Formula	Case	Theory	Remark	Result
pristine Cu(111)	reaction [C4H10Si]H* + Ru(EtCp)2 → [C4H10Si]Ru(EtCp)* + EtCpH (Ru(EtCp)2 = bis(ethylcyclopentadienyl)ruthenium) at a full inhibitor layer of butylsilane (bound by SiH3(nBu) → SiC4H11* + ½ H2; 6.1 per nm²), less one molecule per cell,, 1.48 nm² supercell	rev-vdW-DF2//r²SCAN+rVV10	not checked against measurements; from a constrained structure, not a true saddle; its electronic state is in doubt	ETS relative to the separated reactants 5.53 eV; activation barrier from the adsorbed state 6.28 eV
amorphous Al2O3 with 7.2 OH per nm²	MoCl5 adsorbed on a full inhibitor layer of pinacolborane (bound by HBpin + H* → BC6H12O2* + H2; 2.7 per nm²), 1.11 nm² cell	HSE06-D3(BJ)//r²SCAN+rVV10	not checked against measurements; one patch of a glass that a learned potential made; the slab has a lower form	ΔE_ads for the molecularly adsorbed state (negative = stable) -0.79 eV
wurtzite CoO(0001) with 5.7 bridging OH per nm² (a model of cobalt's native oxide)	reaction O-H* + HfCp2Me2 → O-Hf(C5H5)2Me* + CH4 (HfCp2Me2 = bis(cyclopentadienyl)dimethylhafnium), 1.40 nm² cell, gas at 10 Pa	transition-state theory on HSE06-D3(BJ)//r²SCAN+rVV10	r2SCAN+rVV10 missed its lab check on sticking probabilities; an approximate top, which may be no true saddle; the saddle covers only part of the step	Arrhenius activation energy Ea with the adsorbed state as initial state, T = 250 °C 0.53 eV; log10 of the surface reaction rate constant relative to the adsorbed state, k in s⁻¹, T = 250 °C 6.4; log10(k_−1/s⁻¹) for the reverse step at 250 °C -5.4; log10 of the probability of reaction per gas-surface collision at 250 °C -3.9
1 ML fcc-hollow H on Ru(0001) versus amorphous SiO2 terminated by 4.1 OH per nm²	initial uptake of methoxo(methyl)bis(methylcyclopentadienyl)hafnium with no inhibitor, at 10 Pa precursor	transition-state theory on r²SCAN+rVV10 (no better than guessing on published processes)	this method missed its lab check on sticking probabilities; first steps on ideal surfaces, not a film's selectivity; one patch of a glass that a learned potential made; the limits are for a further step that takes 1 s or no time; the reference surface relaxed to a lower form; the slab has a lower form; this approach missed its lab check on selectivity; uptake on H-covered Ru may be too high	lower bound of log₁₀(rA/rB) with A = H-covered Ru and B = SiO2 at 150 °C -13.9; lower bound of log₁₀(rA/rB) with A = H-covered Ru and B = SiO2 at 250 °C -11.6; lower bound of log₁₀(rA/rB) with A = H-covered Ru and B = SiO2 at 350 °C -9.5; upper-bound estimate of lg[R(H-covered Ru)/R(SiO2)], T = 150 °C -5.8; upper-bound estimate of lg[R(H-covered Ru)/R(SiO2)], T = 250 °C -5.0; upper-bound estimate of lg[R(H-covered Ru)/R(SiO2)], T = 350 °C -4.0